{"compound": "Cu₆Zn₂Si", "space_group": "C2/m", "method": "r2SCAN", "Cu 3d orbital occupancy per atom": 9.8, "centroid of the occupied Cu 3d PDOS (EF = 0) [eV]": -3.46, "Zn 3d orbital occupancy per atom": 10, "centroid of the occupied Zn 3d PDOS (EF = 0) [eV]": -7.85, "Si 3p orbital occupancy per atom": 3.6, "centroid of the occupied Si 3p PDOS (EF = 0) [eV]": -4.46}
{"compound": "K₄H₂S", "space_group": "I4₁/amd", "method": "r2SCAN+rVV10", "K 3p orbital occupancy per atom": 6.0, "band center ε_3p − E_VBM of occupied K states [eV]": -13.14, "H 1s orbital occupancy per atom": 1.6, "band center ε_1s − E_VBM of occupied H states [eV]": -0.64, "S 3p orbital occupancy per atom": 5.4, "band center ε_3p − E_VBM of occupied S states [eV]": -0.14}
{"compound": "EuNi₂B₂C", "space_group": "I4/mmm", "method": "r2SCAN", "Eu 5d orbital occupancy per atom": 1.8, "centroid of the occupied Eu 5d PDOS (EF = 0) [eV]": -4.28, "Eu 4f orbital occupancy per atom": 6.7, "centroid of the occupied Eu 4f PDOS (EF = 0) [eV]": -0.47, "Ni 3d orbital occupancy per atom": 8.8, "centroid of the occupied Ni 3d PDOS (EF = 0) [eV]": -2.33}
{"compound": "SrAgTe₂S₄", "space_group": "I-42m", "method": "r2SCAN", "Ag 4d orbital occupancy per atom": 9.8, "centroid of the occupied Ag 4d PDOS (EF = 0) [eV]": -3.48, "Te 5s orbital occupancy per atom": 1.9, "centroid of the occupied Te 5s PDOS (EF = 0) [eV]": -11.53, "Te 5p orbital occupancy per atom": 3.5, "S 3p orbital occupancy per atom": 4.8}
{"compound": "La4MgZn2Ga", "space_group": "R-3m", "method": "r2SCAN", "Ga 4s orbital occupancy per atom": 1.2, "centroid of the occupied Ga 4s PDOS (EF = 0) [eV]": -5.88, "Ga 4p orbital occupancy per atom": 2.1, "centroid of the occupied Ga 4p PDOS (EF = 0) [eV]": -1.29}
{"compound": "Na₃LiTl₄Br₈", "space_group": "R-3m", "method": "r2SCAN+rVV10", "Tl 6s orbital occupancy per atom": 1.9, "band center ε_6s − E_VBM of occupied Tl states [eV]": -3.82, "Tl 6p orbital occupancy per atom": 0.8, "Br 4p orbital occupancy per atom": 5.5, "band center ε_4p − E_VBM of occupied Br states [eV]": -1.92}
{"compound": "InSnSb", "space_group": "R3m", "method": "r2SCAN+rVV10", "In 5s orbital occupancy per atom": 1.4, "centroid of the occupied In 5s PDOS (EF = 0) [eV]": -4.86, "In 5p orbital occupancy per atom": 1.6, "Sn 5s orbital occupancy per atom": 1.5, "centroid of the occupied Sn 5s PDOS (EF = 0) [eV]": -7.02, "Sn 5p orbital occupancy per atom": 2.4}
{"compound": "C15H10ClNOS2", "space_group": "P-1", "method": "r2SCAN+rVV10", "N 2p orbital occupancy per atom": 3.5, "band center ε_2p − E_VBM of occupied N states [eV]": -3.68, "S 3p orbital occupancy per atom": 3.8, "band center ε_3p − E_VBM of occupied S states [eV]": -2.78, "Cl 3p orbital occupancy per atom": 5.1, "band center ε_3p − E_VBM of occupied Cl states [eV]": -3.00}
{"compound": "Pd₄Cu₃Ge₂", "space_group": "C2/m", "method": "r2SCAN", "Pd 4d orbital occupancy per atom": 9.4, "centroid of the occupied Pd 4d PDOS (EF = 0) [eV]": -3.55, "Cu 3d orbital occupancy per atom": 9.8, "centroid of the occupied Cu 3d PDOS (EF = 0) [eV]": -2.81, "Ge 4s orbital occupancy per atom": 1.5, "centroid of the occupied Ge 4s PDOS (EF = 0) [eV]": -9.44}
{"compound": "Ca2Zn4GaSi3", "space_group": "P-4m2", "method": "r2SCAN", "Si 3p orbital occupancy per atom": 3.9, "centroid of the occupied Si 3p PDOS (EF = 0) [eV]": -3.19}
{"compound": "YScNi₂Bi₂", "space_group": "Pm", "method": "r2SCAN", "Bi 6s orbital occupancy per atom": 1.6, "band center ε_6s − E_VBM of occupied Bi states [eV]": -11.64, "Bi 6p orbital occupancy per atom": 3.8, "band center ε_6p − E_VBM of occupied Bi states [eV]": -3.40}
{"compound": "Ba5Pd2Bi", "space_group": "I4/mcm", "method": "r2SCAN", "Bi 6p orbital occupancy per atom": 4.9, "centroid of the occupied Bi 6p PDOS (EF = 0) [eV]": -2.12}